Calculated properties

According to HISS+SOC, a (100)-oriented surface of Pb2HgS3 (C2/m) (12.0 Å thin film) has an ionization potential (IP) of 5.34 eV.